Computed values

orthorhombic barium nickel fluoride (BaNiF4) (Cmc21, No. 36), Ba and Ni on each other's sites, charge: 0 by r²SCAN+U (remark: ends as another defect, in which an exchanged atom lies far from the site that it was given) → antisite pair formation energy (nearby sites) 2.91 eV
YF3 (Pnma), Co migration by the interstitial mechanism, orthorhombic, charge 0, unpaired electrons: 1 by HSE → migration energy along [0 1 0] 0.18 eV
hexagonal LaNiZn(11-21) surface (P-62m, No. 189), top layer half a plane of Zn, then Ni by r²SCAN → E_vac − EF 3.28 eV
orthorhombic Sr2BN2F (Pnma, No. 62), N-site C, growth environment most conducive to this defect, lattice site 4c (0.15, 0.25, 0.93) by r²SCAN with HSE06 band edges → E_form at the VBM (q = +1) 1.01 eV, E_form at the VBM (q = 0) 1.61 eV, E_form at the VBM (q = -1) 3.27 eV
tetragonal Mg2ZnN2 (I4/mmm, No. 139) by r²SCAN → volume 11.9 Å3/atom
(Ta0.25V0.75)2O5 (C2/c, No. 15), random alloy by HSE → computed band gap 2.89 eV
tetragonal AgCuCdSiS4 (I-4, No. 82), antisite Ag on the Cd sublattice by r²SCAN with HSE06 band edges → unpaired-spin count for q = 0 1, unpaired-spin count for q = -1 0.00
CaMgP2O7 (P-1), N on O's site, site 2i at 0.22 0.89 0.02, in the growth that favours it most by r²SCAN with HSE06 band edges → E_form at the VBM (q = +1) 1.42 eV, E_form at the VBM (q = 0) 2.08 eV, E_form at the VBM (q = -1) 4.47 eV